Calculated properties

With DFT (PBEsol), we obtain for MgCdZn2Te4 (space group R3m) an electron effective mass m* of 0.09 m_e. With hybrid DFT (HSE06), we obtain for AlGaSeSTe (space group Cc) an enthalpy of formation of -0.8 eV per atom. With r2SCAN+D3(BJ), we obtain for LuSbI$_{6}$ (space group C2) a directional harmonic mean hole mass ⟨1/m$_{h}$*⟩⁻¹ of 1.014 m_e. Calculations on Ba$_{2}$MnSi$_{3}$ (space group Fmmm) with SevenNet-0 (machine-learned potential) yield a bulk modulus B of 44 GPa.